compound & space group & theory & result \\
\hline
cubic Cs$_{2}$In$_{2}$O$_{3}$ & P2$_{1}$3 & r²SCAN+rVV10 & lowest optical vibration at Γ 19 cm⁻¹; highest vibration at Γ, with the longitudinal shift 678 cm⁻¹ \\
orthorhombic KUS$_{3}$ & Pnma & r²SCAN & lowest optical vibration at Γ 47 cm⁻¹ \\